*CH2C(C)CH2 → *CH2C(C)CH + *H on the Al/Ru-terminated RuAl(110) facet | r²SCAN+rVV10//rev-vdW-DF2 (remark: the same calculation in rev-vdW-DF2 missed its lab check; the slab's lower magnetic state isn't used) | intrinsic activation energy of the surface step, from the adsorbed reactant: 0.65 eV
β-Si3N4(10-10) functionalized with NH2 at 4.5/nm² and NH at 4.5/nm², band of the free N-H stretch of hydrogen-bonded NH2 bonded to Hf and Si (one mode per cell) at the reacting site after the step N-H* + Hf(NMe2)4 → N-Hf(NMe2)3* + HNMe2, 1.3 nm² supercell | rev-vdW-DF2 (remark: such values missed their lab check in r2SCAN+rVV10; the product may have lower forms) | wave number (harmonic): 3352 cm-1
amorphous In-Ga-Zn-O (In:Ga:Zn = 4:1:1), In atom (bonded to 5 O; 3.58 Å from the defect) at interstitial H (charge -1; as a hydroxyl; nearest metals Ga at 2.5 Å, Ga at 2.5 Å, In at 2.6 Å, In at 2.7 Å and In at 2.8 Å) | LAK on r²SCAN geometries (remark: such values missed their lab check, which had only other elements; a learned potential made the glass; the structure isn't a minimum in HSE06; metals trap two of the electrons, and in HSE06 such forms are almost never as stable as charge +1; the sign means little, as η is near 1) | ¹¹⁵In C_Q: -272 MHz
amorphous indium gallium oxide with an atomic In:Ga ratio of 1:1, O atom (bonded to 2 In and 1 Ga; 1.79 Å from the defect) at interstitial H (charge +1; as a hydroxyl; nearest metals Ga at 2.4 Å, Ga at 2.4 Å, In at 2.8 Å, In at 2.9 Å and Ga at 3.0 Å) | LAK on r²SCAN geometries (remark: such values missed their lab check; a learned potential made the glass; includes a lasting rearrangement of the glass) | C_Q(¹⁷O): 4.15 MHz
(101) surface of α-cristobalite SiO2 with 4.9 Q³ silanols per nm², reaction La-O-H* + Zr(NMe2)4 → La-O-Zr(NMe2)3* + HNMe2 (next cycle's ligand exchange; following O-H* + LaCp3 → O-La(C5H5)2* + CpH and then O-La(C5H5)2* + H2O → O-La(C5H5)(OH)* + CpH and then O-La(C5H5)(OH)* + H2O → O-La(OH)2* + CpH; the grafted La is bonded to two O and two OH of the surface), 1.63 nm² surface cell | HSE06-D3(BJ)//r²SCAN+rVV10 (remark: the starting surface has a lower form) | theoretical E_LUMO − E_HOMO of the thin slab before the step (surface states counted): 6.73 eV | energy of the slab's highest occupied state with respect to vacuum prior to reaction: -7.96 eV | slab LUMO energy relative to vacuum before the reaction step: -1.23 eV | theoretical energy gap of the thin slab including surface states at the reaction's saddle point: 4.16 eV | theoretical band gap of the thin slab after the reaction step (surface states included, any gas-phase product removed): 4.42 eV | position of the slab's highest filled level on the vacuum scale following the reaction and release of any volatile product: -5.36 eV
intragranular diffusion of Hf in bulk Cu | DFT (PBEsol) (remark: the same calculation in r2SCAN missed its lab check) | total activation energy for diffusion: 1.75 eV
GaN(0001)–Al2O3 interface structure, Al atom (bonded to 5 O at 1.82 to 2.05 Å; 2.2 Å from the defect's centre; 2.1 Å into the amorphous Al2O3 from the interface at the Ga face (0001) of GaN) at an O vacancy (charge 0; 1.1 Å into the amorphous Al2O3 from the interface at the Ga face (0001) of GaN) in a stack | r²SCAN ΔSCF on HSE06 geometries (remark: atoms' shifts narrowly missed their lab check; one small model of the interface; the glass has partly ordered; the frozen core made Al's shifts 12% off in test molecules) | ΔBE (Al 2p, same atom, with defect minus without): -0.08 eV
alpha-SnO, H_i–N_O pair, charge 0, C1 but nearly Cs symmetry, atom: the defect's N, with 1 H and 3 Sn as neighbours | DFT (r2SCAN) | single-atom spring constant k_max along the stiffest direction with all other atoms clamped: 43.2 eV/Å² | on-site force constant along the intermediate principal axis (all other atoms fixed): 13.7 eV/Å² | on-site force constant along the softest direction (all other atoms fixed): 12.5 eV/Å²
H3PO4-promoted hydrolytic cleavage of the Si–O bond of Si(OH)3-OSi(NH2)3 (a cluster representing silicon oxynitride) in water, 1 M etchant, 3 more waters treated explicitly, associative channel | LC-ωPBE-D3(BJ)/SMD//B3LYP-D4 (remark: this method missed its lab check) | free energy of activation ΔG_act (25 °C, max. rise from reactants or any prior minimum): 81.2 kJ/mol | log10 k (Eyring, per bond, k in s⁻¹, 25 °C, 1 M etchant): -1.4
bare Si(001)-(2×1) surface, biaxial strain +1.5%, reaction SiH2Cl2(g) → SiHCl2* + H* (dissociative adsorption) at the two atoms of one dimer (bare Si and bare Si), surface cell area 2.44 nm² | transition-state theory on HSE06-D3(BJ)//r²SCAN+rVV10 (remark: r2SCAN+rVV10 missed its lab check on barriers) | base-10 logarithm of the rate constant (s⁻¹) at 400 °C, with the adsorbed state as the initial state: 9.7 | base-10 logarithm of the rate constant (s⁻¹) at 600 °C, with the adsorbed state as the initial state: 10.2
chlorine diffusion along the Σ=13 (431)[-111] symmetric tilt boundary of body-centred cubic Mo | DFT (r2SCAN) (remark: this method missed its lab check) | migration energy of the Cl–vacancy pair on Mo sites along [-111]: 1.90 eV | migration energy of the Cl–vacancy pair on Mo sites along [2-57]: 2.16 eV | Cl interstitial(cy) migration barrier along [-111]: 0.80 eV | Cl interstitial(cy) migration barrier along [2-57]: 2.51 eV
polar orthorhombic (Pca21) Hf0.5Zr0.5O2 with Zn on 6.25% of the cation sites and W on 6.25% of the cation sites, stress-free, one quasi-random Hf14Zr14Zn2W2O64 cell | DFT (r2SCAN) (remark: not checked against measurements) | cell length a: 5.263 Å | unit-cell edge b: 5.029 Å | c-axis lattice parameter: 5.067 Å